Compound	System	Method	Remark	Smallest-magnitude principal value of the ¹⁷⁷Hf hyperfine tensor [MHz]	Intermediate-magnitude principal value of the ¹⁷⁷Hf hyperfine tensor [MHz]	Principal component of A(¹⁷⁷Hf) with the largest absolute value [MHz]
m-hafnium(IV) oxide	Mg incorporated on the Hf sublattice neighboring W incorporated on the Hf sublattice, charge -1, spin 1/2, about C1 symmetry, nucleus: Hf with 7 O at 2.04 to 2.24 Å, 3.48 Å from the atom with the most spin	DFT-HSE06	hardly checked against measurements for such a metal; the isotropic part lacks core polarization	6.35	6.83	7.31